Computed values

CdI2-type MgI2 [P-3m1], holes by r2SCAN with spin–orbit coupling -> Seebeck coefficient (1e+18 cm⁻³ doping, 600 K) 672 μV/K, Seebeck coefficient (1e+19 cm⁻³ doping, 600 K) 475 μV/K, Seebeck coefficient (1e+20 cm⁻³ doping, 600 K) 282 μV/K, Seebeck coefficient (1e+21 cm⁻³ doping, 600 K) 113 μV/K
La₂MgO₆Pd [#14], holes by r2SCAN with spin–orbit coupling -> Seebeck coefficient (1e+18 cm⁻³ doping, 600 K) 779 μV/K, Seebeck coefficient (1e+19 cm⁻³ doping, 600 K) 580 μV/K, Seebeck coefficient (1e+20 cm⁻³ doping, 600 K) 383 μV/K, Seebeck coefficient (1e+21 cm⁻³ doping, 600 K) 192 μV/K